First-principles data

We ran r2SCAN+U on Cs3NaPu2I9 (space group C2/m) and found that its enthalpy of formation is -1.63 eV atom⁻¹.